Computed values

formula & space group & theory & remark & formation energy [eV/atom] \\
\hline
Ga2Al2Se3S2 & Cm, no. 8 & HSE06 & doubtful: it includes the strain energy of another functional's geometry & -0.7 \\
CuNiPtTa & I-4m2, no. 119 & SevenNet-0 (machine-learned potential) & - & -0.4 \\